Computed values

α-cristobalite SiO$_{2}$(101) with 4.9 × 10¹⁴ F atoms per cm², ligand transfer F* + Al(CH3)2(OCH3) → OCH3* + AlF(CH3)2, which hands OCH3 to a top Si atom (originally bonded to 3 O and 1 F), 1.63 nm² cell | r2SCAN+rVV10 (remark: this method missed its lab check on barriers; no saddle was found) | activation energy from the adsorbed state 0.95 eV | overall barrier including desorption (largest rise from any state to a later one) 0.95 eV